Compound & Case & Method & Remark & Result \\
\hline
conversion of adsorbed Ru(acac)3 into adsorbed Ru(acac)2 plus adsorbed acac on Ru(0001) covered beforehand with 5.7 NH per nm² & 1.59 nm² cell, acac: acetylacetonate & harmonic transition-state theory on rev-vdW-DF2 & this method missed its lab check on clean surfaces' barriers; the barrier may be far too high, as the path may not begin at the reactant's lowest pose; any barrier to entering the layer is left out; DFT didn't follow the whole path; may be too fast, as any rise to the separated fragments isn't counted & log10 of the reactive sticking coefficient at 300 °C, neglecting site blocking by the layer 0.0 \\
splitting of surface-bound SiHCl3 into adsorbed SiHCl2 and one chlorine adatom on the silicon-terminated (112) face of tetragonal WSi2 precovered with 6.4 bromine atoms per square nanometer & 1.24 nm² cell & harmonic transition-state theory on optB88-vdW//rev-vdW-DF2 & the same calculation in rev-vdW-DF2 missed its lab check on clean surfaces' barriers; the layer has a lower arrangement that the search missed; the barrier may be too high, as the path starts above the reactants' lowest state; the surface itself rearranges; the layer rearranges into a higher form than its reference, and a lower one may exist & log10 of the reactive sticking coefficient at 300 °C, neglecting site blocking by the layer -17.9 \\
*CH3CH(CH3)OH → *CH3CH(CH3)O + *H on PF3*-precovered Mo(110), 3.6 PF3* nm⁻² & 1.12 nm² cell & harmonic transition-state theory on rev-vdW-DF2 & this method missed its lab check on clean surfaces' barriers; any barrier to entering the layer is left out; may be too fast, as any rise to the separated fragments isn't counted & log10 of the reactive sticking coefficient at 300 °C, neglecting site blocking by the layer 0.0 \\
reaction Ti(N(CH3)2)2Cl2* → Ti(N(CH3)2)2Cl* + Cl* on Si-terminated C54-TiSi2(111) precovered with 7.3 CH3 per nm² & 1.36 nm² cell & harmonic transition-state theory on RPBE//rev-vdW-DF2 & the layer has a lower arrangement that the search missed; the surface itself rearranges; counts from the reactant's rearranged layer; the top may be too high, as its layer is in a higher form than the reactant's; may include a further rebuilding of the surface; may be too fast, as any rise to the separated fragments isn't counted & log10 of the reactive sticking coefficient at 300 °C, neglecting site blocking by the layer -32.6 \\
the reaction Co(tmeda)Cl2* → Co(tmeda)Cl* + Cl* on Co/Si-terminated CoSi(100) precovered with 14.1 Si per nm² & 1.56 nm² cell, tmeda: tetramethylethylenediamine & harmonic transition-state theory on rev-vdW-DF2 & this method missed its lab check on clean surfaces' barriers; the surface itself rearranges; may be too fast, as any rise to the separated fragments isn't counted & base-10 logarithm of the reactive sticking coefficient at 300 °C 0.0 \\
reaction Ir(acac)3* → Ir(CH3C(O)CC(CH3)O)(acac)2* + H* on Ir(211) precovered with 1.1 acac per nm² & 1.82 nm² cell, acac: acetylacetonate & harmonic transition-state theory on rev-vdW-DF2 & this method missed its lab check on clean surfaces' barriers; any barrier to entering the layer is left out; may be too fast, as any rise to the separated fragments isn't counted & log10 of the reactive sticking coefficient at 300 °C, neglecting site blocking by the layer 0.0 \\
N2H4(ad) → 2 NH2(ad) on Rh(211) (CH2CHCH2 precoverage: 2.8 nm⁻²) & 1.07 nm² cell & harmonic transition-state theory on r²SCAN+rVV10//rev-vdW-DF2 & the same calculation in rev-vdW-DF2 missed its lab check on clean surfaces' barriers; any barrier to entering the layer is left out; the slab's lower magnetic state isn't used & log10 of the reactive sticking coefficient at 300 °C, neglecting site blocking by the layer 0.0 \\
the reaction NiCl2* → NiCl* + Cl* on Al/Ni-terminated NiAl(110) precovered with 22.4 Ni per nm² & 0.94 nm² cell & harmonic transition-state theory on r²SCAN+rVV10//rev-vdW-DF2 & the same calculation in rev-vdW-DF2 missed its lab check on clean surfaces' barriers; the saddle has no imaginary mode on a rigid slab; the surface itself rearranges; may include the slab's own magnetism; the program warned about an electronic state; the layer rearranges into a higher form than its reference, and a lower one may exist; the saddle is mainly another motion than the bond's breaking & base-10 logarithm of the reactive sticking coefficient at 300 °C 0.0 \\
Ni(CH2CHCH2)2* dissociation to Ni(CH2CHCH2)(CH2CHCH)* + H* on the (111) face of Si-terminated NiSi2 carrying 5.2 CH3 per nm² & 1.15 nm² cell & harmonic transition-state theory on RPBE//rev-vdW-DF2 & may be too fast, as any rise to the separated fragments isn't counted & log10 of the reactive sticking coefficient at 300 °C, neglecting site blocking by the layer -22.9 \\
SiF3N(CH3)2* dissociation into N(CH3)2* and SiF3* on the Ni/Si-terminated NiSi(111) surface & - & harmonic transition-state theory on r²SCAN+rVV10//rev-vdW-DF2 & the same calculation in rev-vdW-DF2 missed its lab check on barriers & base-10 logarithm of the reactive sticking coefficient at 300 °C -0.6 \\
SiCl4* dissociation to SiCl3* + Cl* on the (111) face of Si-terminated CoSi2 carrying 1.3 ⁱPr-amd per nm² & 1.49 nm² cell, iPr-amd: N,N'-diisopropylacetamidinate & harmonic transition-state theory on RPBE//rev-vdW-DF2 & the saddle is mainly another motion than the bond's breaking; may be too fast, as any rise to the separated fragments isn't counted & log10 of the reactive sticking coefficient at 300 °C, neglecting site blocking by the layer -25.4 \\
Si3H8* dissociation to SiH3SiHSiH3* + H* on the (10-12) face of Si-terminated NbSi2 carrying 7.8 CH3O per nm² & 1.53 nm² cell & harmonic transition-state theory on rev-vdW-DF2 & this method missed its lab check on clean surfaces' barriers; the surface itself rearranges; the barrier may be too low, as DFT didn't follow the whole path & log10 of the reactive sticking coefficient at 300 °C, neglecting site blocking by the layer -18.3 \\